Simulation summary

α-LiAlO2 [R-3m] by PBEsol → theoretical E_gap 6.72 eV